Simulation summary

compound	case	functional	remark	local moment on the solute [μB]	change in the total moment from the defect [μB]
TiN	Mn_Ti–V_Ti pair, in the lowest-energy configuration along its migration path	RPBE	not checked against measurements	3.3	3.6
Ni	W_Ni–V_Ni pair, in the lowest-energy configuration along its migration path	RPBE	-	-0.2	-5.2
fcc Co	Ga_Co	DFT-PBEsol	-	-0.1	-3.1